Computed values

formula & symmetry & method & energy above the other structure by the RPA [meV per atom] \\
\hline
LiSrAs & Pnma & the RPA on two polymorphs (on PBEsol's orbitals) & -2 \\